Calculated properties

monoclinic As$_{2}$Ba (P2$_{1}$/m) / DFT-HSE06 / calculated E$_{gap}$ 0.00 eV